Calculated properties

Crystal & System & Functional & Remark & Result \\
\hline
O vacancy close to the GaN(0001)/Al₂O₃ interface & interface 2, GaN (0001̄) (N face)/amorphous Al₂O₃, d = 1.1 Å into the Al₂O₃, site bonded to 3 Al atoms & HISS & one site in one model; a nearby site is lower; a lower state of another sort isn't counted; the defect moves or rebonds away from this site; a lower structure may be missing; the same calculation in HSE06 missed its lab check & effective Hubbard correlation energy U of the defect at charge +1 0.07 eV \\
H_i near the a-HfO₂/a-In₃GaZn₂O₈ interface & on the a-HfO₂ side, 6.2 Å from interface 2, bonds: 1 O at charge +1, 3 Hf at charge -1 & TASK & one site in one model; the H stays a proton, with its electrons on the stack's own atoms; a charge may be bound only by the small cell; the same calculation in HSE06 missed its lab check & effective Hubbard correlation energy U of the defect at charge 0 -4.17 eV \\
interstitial hydrogen near the Si₄O₅N₂/Si(001) heterointerface & distance to interface 1 = 0.5 Å, in a-Si₄O₅N₂, CN(Si) = 1 at q = +1, CN(Si) = 1 at q = -1 & r²SCAN & one site in one model; includes a wider rearrangement of the stack; a lower state of another sort isn't counted; the H stays a proton, with its electrons on the stack's own atoms; not converged with the cell's size; the same calculation in HSE06 missed its lab check & effective Hubbard correlation energy U of the defect at charge 0 -1.34 eV \\
unsaturated bond on a Si atom bonded to three C atoms, close to the interface of SiO₂ on 4H-SiC(11̄00) & 0.3 Å from interface 1, 4H-SiC side & HISS & one site in one model; the same calculation in HSE06 failed its lab check & effective Hubbard correlation energy U of the defect at charge 0 1.58 eV \\
N-doped amorphous In-Zn-O (one N_O, In:Zn = 1:2) & O site originally coordinated by three Zn at 1.92, 1.99 and 2.06 Å and one In at 2.28 Å & HSE06 (relaxed in HSE06) & a learned potential made the glass; not checked against measurements, and a related check on crystals missed; one site in one model & effective electron correlation energy (U) -0.38 eV \\
peroxide defect (q = +2) formed by hole self-trapping in amorphous In-Ga oxide with In:Ga = 2:1 & residing within a few Å of an O atom with states at the top of the valence band, original first shell: 1 Ga at 1.82 Å, 2 In at 2.11 and 2.25 Å & HSE06 (relaxed in HSE06) & a learned potential made the glass; not checked against measurements, and a related check on crystals missed; one site in one model & effective electron correlation energy (U) -0.59 eV \\
O_i near the a-Al₂O₃/a-InGaZn₄O₇ interface & on the a-Al₂O₃ side, 5.4 Å from interface 2, bonds: 1 O at charge +2, 4 Al at charge -2 & HSE & one site in one model; the defect moves or rebonds away from this site; this method missed its lab check & effective Hubbard correlation energy U of the defect at charge +1 -0.06 eV \\
O vacancy near the amorphous ZrO₂/amorphous SiO₂ interface & 3.1 Å deep in the a-SiO₂ layer measured from interface 1, bonded to 2 Si & TASK & one site in one model; the same calculation in HSE06 missed its lab check & effective Hubbard correlation energy U of the defect at charge +1 -0.04 eV \\
an interstitial O2 molecule in amorphous In-Ga-Zn oxide (In:Ga:Zn = 3:1:1) & mean over sites beside voids & HSE06 (relaxed in HSE06) & a learned potential made the glass; not checked against measurements, and a related check on crystals missed & effective electron correlation energy (U) 0.25 eV \\
oxygen interstitial in a-InGaZnO₄ & peroxide site, bond lengths at q = 0: O(1)–Zn 1.95 Å, O(1)–Zn 2.06 Å, O(2)–Ga 1.90 Å, O(2)–In 2.32 Å & DD-PBE0 & a learned potential made the glass; not checked against measurements, and a related check on crystals missed; a single hole may be bound too weakly; one site in one model & effective electron correlation energy (U) -1.65 eV \\
+2 charged peroxide defect (self-trapped holes) in amorphous indium gallium zinc oxide (In:Ga:Zn = 2:3:1) & residing within a few Å of an O atom with states at the top of the valence band, original first shell: Ga at 1.86 Å, Zn at 1.88 Å, In at 2.06 Å & HISS & a learned potential made the glass; not checked against measurements, and a related check on crystals missed; a single hole may be bound too weakly; one site in one model; includes a lasting rearrangement of the glass; a lower form of another sort isn't counted & effective electron correlation energy (U) -0.42 eV \\
interstitial O in amorphous In-Ga-Zn oxide (In:Ga:Zn = 2:1:3) & at a site where it rests at charge 0 as a peroxide ion, with O bonded to In at 2.09 Å, In at 2.19 Å, and O bonded to In at 2.20 Å, Zn at 2.24 Å & HSE06 (relaxed in HSE06) & a learned potential made the glass; not checked against measurements, and a related check on crystals missed; one site in one model & effective electron correlation energy (U) -0.32 eV \\
an O vacancy near the interface of Al2O3 on Si(001) & 3.8 Å into the amorphous Al2O3 from interface 2, the lower (001) face of Si against Al2O3, at a site bonded to 3 Al & TASK & one site in one model; includes a wider rearrangement of the stack; not converged with the cell's size; an unsure charge correction; a lower structure may be missing; the same calculation in HSE06 missed its lab check & effective Hubbard correlation energy U of the defect at charge +1 -0.98 eV \\
interstitial O in amorphous In-Ga-Zn oxide (In:Ga:Zn = 1:1:2) & at a site where it rests at charge 0 as a peroxide ion, with O bonded to Ga at 1.97 Å, Ga at 2.05 Å, and O bonded to Ga at 1.92 Å, Zn at 1.95 Å & HISS & a learned potential made the glass; not checked against measurements, and a related check on crystals missed; a single hole may be bound too weakly; one site in one model; includes a lasting rearrangement of the glass & effective electron correlation energy (U) -0.99 eV \\
N dangling bond (backed by two Si) near the interface of SiO2 on Si3N4 (model 2) & 5.1 Å into the a-Si₃N₄ from interface 1 & HSE & one site in one model; this method missed its lab check & effective Hubbard correlation energy U of the defect at charge 0 0.80 eV \\
O_i near the a-SiO₂/a-InGaZnO₄ interface & on the a-SiO₂ side, 1.6 Å from interface 2, bonds: 2 O at charge +2, 2 Si at charge -2 & HISS & one site in one model; not converged with the cell's size; its depth differs with its charge; the same calculation in HSE06 missed its lab check & effective Hubbard correlation energy U of the defect at charge +1 0.45 eV \\
Ge3≡Ge• center near the Ge(001)/nitrided GeO₂ interface & d_int = 0.9 Å (in Ge, from interface #2) & HSE & one site in one model; this method failed its lab check on Si and SiC & effective Hubbard correlation energy U of the defect at charge 0 0.40 eV \\
substitutional nitrogen impurity (N_O) in amorphous In-Ga-Zn-O of composition In:Ga:Zn = 1:3:2 & threefold O site in the pristine host, with Ga at 1.85 Å and In at 2.09 and 2.09 Å & HISS & a learned potential made the glass; not checked against measurements, and a related check on crystals missed; a single hole may be bound too weakly; one site in one model & effective electron correlation energy (U) 0.24 eV \\
N-doped amorphous In-Zn-O (one N_O, In:Zn = 1:3) & local environment of the original O: three In–O bonds (2.08, 2.11, 2.35 Å), one Zn–O bond (2.15 Å) & HSE06 (relaxed in HSE06) & a learned potential made the glass; not checked against measurements, and a related check on crystals missed; one site in one model & effective electron correlation energy (U) -0.77 eV \\
N-doped amorphous In-Ga-O (one N_O, In:Ga = 1:1) & on a host O site, original nearest neighbours Ga (1.88 Å), Ga (1.93 Å) and In (2.17 Å) & r²SCAN & a learned potential made the glass; not checked against measurements, and a related check on crystals missed; a single hole may be bound too weakly; one site in one model & effective electron correlation energy (U) -0.16 eV \\
substitutional nitrogen impurity (N_O) in amorphous In-Ga-Zn-O of composition In:Ga:Zn = 3:1:2 & averaged over sites & HISS & a learned potential made the glass; not checked against measurements, and a related check on crystals missed; a single hole may be bound too weakly & effective electron correlation energy (U) 0.17 eV \\
threefold-coordinated Ga with a dangling bond, bonded to two As and one O, near the interface of Al₂O₃ on the cation-terminated In₀.₅Ga₀.₅As(001) surface & 0.4 Å into In₀.₅Ga₀.₅As from interface 1 (cation-terminated top (001) face of In₀.₅Ga₀.₅As, in contact with Al₂O₃) & HSE & one site in one model; this method failed its lab check on Si and SiC & effective Hubbard correlation energy U of the defect at charge 0 0.10 eV \\
+2 charged peroxide defect (self-trapped holes) in amorphous indium gallium zinc oxide (In:Ga:Zn = 2:1:1) & within a few Å of an O site at the valence band maximum, originally coordinated to one Zn (1.98 Å) and three In (2.15, 2.17, 2.32 Å) & HISS & a learned potential made the glass; not checked against measurements, and a related check on crystals missed; a single hole may be bound too weakly; one site in one model; a lower form of another sort isn't counted & effective electron correlation energy (U) -1.21 eV \\
an interstitial O2 molecule in amorphous In-Ga-Zn oxide (In:Ga:Zn = 2:1:2) & at a site beside a void where it rests at charge 0 as a triplet O2 molecule, with O bonded to Zn at 2.36 Å, and O bonded to no metal & DD-PBE0 & a learned potential made the glass; not checked against measurements, and a related check on crystals missed; one site in one model & effective electron correlation energy (U) 0.18 eV \\
interstitial H near the interface of SiO2 on Si(001) (model 2) & 0.1 Å into the Si from interface 2, bonded to 2 Si at charge +1, bonded to 1 Si at charge -1 & HSE & one site in one model; includes a wider rearrangement of the stack; this method missed its lab check & effective Hubbard correlation energy U of the defect at charge 0 0.23 eV \\
substitutional nitrogen impurity (N_O) in amorphous In-Ga-Zn-O of composition In:Ga:Zn = 5:1:6 & threefold O site in the pristine host, with Ga at 1.84 Å and In at 2.06 and 2.16 Å & HSE & a learned potential made the glass; not checked against measurements, and a related check on crystals missed; a single hole may be bound too weakly; one site in one model & effective electron correlation energy (U) 0.42 eV \\
O vacancy near the interface of SiO₂ on the polar faces of GaN & interface 2, GaN (0001̄) (N face)/amorphous SiO₂, d = 4.1 Å into the SiO₂, site bonded to 2 Si atoms & HSE & one site in one model; this method missed its lab check & effective Hubbard correlation energy U of the defect at charge +1 -0.29 eV \\
an O vacancy near the interface of Al2O3 on Al0.25Ga0.75N(0001) & 2.9 Å into the amorphous Al2O3 from interface 2, the N face, (000-1), of Al0.25Ga0.75N against Al2O3, at a site bonded to 3 Al & HSE & one site in one model; includes a wider rearrangement of the stack; a lower structure may be missing; this method missed its lab check & effective Hubbard correlation energy U of the defect at charge +1 -0.77 eV \\
a Si dangling bond (backed by two Si and one O) near the interface of La-doped HfO2/SiO2 on Si(001) & 0.5 Å into the Si from interface 1, the upper (001) face of Si against SiO2 & HSE & one site in one model; this method failed its lab check & effective Hubbard correlation energy U of the defect at charge 0 0.90 eV \\
an O vacancy near the interface of HfO2 on Si(001) & 2.6 Å into the amorphous HfO2 from interface 2, the lower (001) face of Si against HfO2, at a site bonded to 3 Hf & TASK & one site in one model; a lower structure may be missing; the same calculation in HSE06 missed its lab check & effective Hubbard correlation energy U of the defect at charge +1 0.48 eV \\
O vacancy near the interface of monoclinic HfO₂ with its (001) face on amorphous SiO₂ & depth 0.7 Å into m-HfO₂ measured from interface 1, 2 Hf neighbours & HISS & one site in one model; the same calculation in HSE06 missed its lab check & effective Hubbard correlation energy U of the defect at charge +1 0.68 eV \\
N-doped amorphous In-Ga-O (one N_O, In:Ga = 3:1) & on a host O site, original nearest neighbours Ga (1.84 Å), Ga (1.98 Å), In (2.24 Å) and In (2.43 Å) & DD-PBE0 & a learned potential made the glass; not checked against measurements, and a related check on crystals missed; a single hole may be bound too weakly; one site in one model & effective electron correlation energy (U) -0.53 eV \\